Calculated properties

formula & space group & method & remark & result & lab value \\
\hline
KSbF6(320) surface & Fm-3m, #225 & r²SCAN & perhaps lowered by a distortion & surface energy 0.12 J/m2 & - \\
Ni10Co7Fe6Si7O40 & Cm & r²SCAN & - & density 5.32 g/cm³; energy above competing phases 37 meV/atom; cohesive energy 5.45 eV/atom & - \\
Cs2NiO3 & Cmcm, #63 & HSE & - & volume 22.7 Å³/atom & - \\
Ni2CoS6 & P-3, #147 & r²SCAN & - & bulk modulus 100 GPa & - \\
Y2Sc3P3 & C2/m & r2SCAN+rVV10 & - & volume 23.7 Å³/atom & - \\
Fe4N & Cmce & GGA-PBEsol & - & net magnetic moment 1.55 μB/atom & Fe4N (Pm-3m): saturation moment per atom = 1.8 μB \\
CaCuZnMnSe4 & I-4, #82 & r²SCAN & - & volume 23.1 Å³/atom & - \\
Y2BiNiO6 & P21/c, #14 & r2SCAN+U+rVV10 & - & volume 12.7 Å³/atom & - \\
CaCoCrWSe6 & P-1, #2 & r²SCAN & - & density 5.95 g/cm³; energy above competing phases 112 meV/atom; cohesive energy 4.18 eV/atom; states at Fermi level 0.22 per eV per atom & - \\
CrNi8Si2 & Immm & r²SCAN & - & volume 11.0 Å³/atom & - \\
Mg2Cd4Ge3 & Immm, #71 & r2SCAN+rVV10 & - & net magnetic moment 0.00 μB/atom & - \\
B2O3 & P1, #1 & r2SCAN+rVV10 & - & calculated band gap 7.19 eV & B2O3 (amorphous): optical gap = 7.2 eV \\